Simulation summary

crystal, space group, theory, result
VW2Mo5, I4/mmm, r²SCAN, energy of formation -0.06 eV per atom
cubic AlCuNiSc, F-43m, r²SCAN, "electrons per atom (filled shells, Sc 3d) 2.0; band centre from the Fermi level (filled shells, Sc 3d) -2.39 eV; electrons per atom (filled shells, Ni 3d) 8.9; band centre from the Fermi level (filled shells, Ni 3d) -1.93 eV; electrons per atom (filled shells, Cu 3d) 9.7; band centre from the Fermi level (filled shells, Cu 3d) -3.62 eV"